DFT results

Compound & Space group & Theory & Remark & Formation energy [eV/atom] \\
\hline
Ga2SSe2 & Cm & optPBE-vdW & doubtful: it includes the strain energy of another functional's geometry & -0.63 \\
ordered In$_2$Se$_{0.5}$S$_{0.5}$ & C2/m & GGA-PBEsol & - & -0.30 \\
VMn$_2$Co & Fm$\bar{3}$m & DFT-LDA & doubtful: it includes the strain energy of another functional's geometry & 0.08 \\
ZnPb$_2$SnSe$_2$S$_2$ & P2$_1$/m & PET-OMat-S (machine-learned potential) & - & -0.50 \\